Calculated properties

| crystal | symmetry | system | functional | remark | result |
|---|---|---|---|---|---|
| AuGa₂ | #225 | - | PBEsol | - | density of states within about 0.2 eV of the Fermi level 0.308 states/eV per atom; mean Fermi velocity 11.17 10⁵ m/s; Drude plasma energy (mean over directions) 7.634 eV; resistivity times mean free path, ρλ (mean over directions) 10.26 10⁻¹⁶ Ω m² |
| fluorite-type Al₂Pt | #225 | - | PBEsol | - | density of states within about 0.2 eV of the Fermi level 0.388 states/eV per atom; mean Fermi velocity 10.03 10⁵ m/s; shear modulus (Hill average) 41.67 GPa; Young's modulus (Hill average) 113.7 GPa; elastic constant C11 186.6 GPa; elastic constant C12 116.8 GPa |
| CsCl-type MgPd | #221 | - | r²SCAN | - | density of states within about 0.2 eV of the Fermi level 0.427 states/eV per atom; mean Fermi velocity 8.364 10⁵ m/s; Drude plasma energy (mean over directions) 7.850 eV; resistivity times mean free path, ρλ (mean over directions) 8.020 10⁻¹⁶ Ω m² |
| MoN₃Nb₂ | #187 | - | r²SCAN | - | density of states within about 0.2 eV of the Fermi level 0.372 states/eV per atom; Drude plasma energy (mean over directions) 4.027 eV; Drude plasma energy (in the basal plane) 4.349 eV; Drude plasma energy (along c) 3.290 eV; resistivity times mean free path, ρλ (mean over directions) 12.36 10⁻¹⁶ Ω m²; resistivity times mean free path, ρλ (in the basal plane) 10.96 10⁻¹⁶ Ω m² |
| Ge | - | under an applied pressure of 1 GPa | RPBE | - | density of states within about 0.2 eV of the Fermi level 0.021 states/eV per atom |
| AuCuPd₂Sn | #156 | - | PBE | - | density of states within about 0.2 eV of the Fermi level 0.428 states/eV per atom |
| cubic CTa | - | (001) in-plane biaxial strain of +0.8% | PBE | - | density of states within about 0.2 eV of the Fermi level 0.327 states/eV per atom; mean Fermi velocity 9.323 10⁵ m/s; energy relative to the unstrained cell 2.986 meV/atom; mean in-plane stress, positive in tension 6.042 GPa |
| ordered Sn₀.₅Ge₀.₅ | #51 | - | PBEsol | doubtful | density of states within about 0.2 eV of the Fermi level 0.097 states/eV per atom |